Simulation summary

| Crystal | Symmetry | Case | Theory | Remark | Result | expt. |
|---|---|---|---|---|---|---|
| hexagonal NiSe | P63/mmc | - | PBEsol | - | elastic Debye temperature 271.1 K | - |
| moissanite-6H (CSi) | - | -0.8% [0001] uniaxial strain | PBEsol | - | mean transverse strain 0.079 % | - |
| AgAl2Ti | P4/mmm | - | PBE | without LO-TO splitting | highest zone-center phonon frequency 283 cm-1 | - |
| Sc2SN | P4/mmm | - | PBEsol | - | shear modulus (Hill average) 104.1 GPa; Young's modulus (Hill average) 252.3 GPa; highest zone-centre vibration of the computed cell 480.7 cm⁻¹; Poisson's ratio (Hill average) 0.212; longitudinal speed of sound in a polycrystal 8.464 km/s; transverse speed of sound in a polycrystal 5.117 km/s | - |
| Li5Zr2 | R-3m | - | r²SCAN | - | elastic constant C33 49.16 GPa; elastic constant C44 11.73 GPa; Poisson's ratio (Hill average) 0.275; longitudinal speed of sound in a polycrystal 4.038 km/s; transverse speed of sound in a polycrystal 2.252 km/s; elastic Debye temperature 274.7 K | - |
| TiSb2 | I4/mcm | +1.5% biaxial strain in the (001) plane | PBEsol | doubtful | resistivity from phonons at 300 K (in the basal plane) 59.65 μΩ cm; resistivity from phonons at 300 K (along c) 40.02 μΩ cm; electron-phonon coupling constant λ 0.116; electrons' mean free path at 300 K 16.23 nm | - |
| MgSSeZn | Pmm2 | under biaxial strain of +1.6% in the (010) plane | PW91 | - | hole mass (harmonic mean over directions) 0.401 m_e; energy relative to the unstrained cell 3.496 meV/atom; mean in-plane stress, positive in tension 1.461 GPa | - |
| hcp La | - | - | PBEsol | - | lattice constant a 3.657 Å; lattice constant c 5.942 Å; density 6.703 g/cm³; mean distance to the nearest neighbour 3.645 Å | La (hexagonal, P63/mmc): density = 6.145 g/cm³ (293 K) |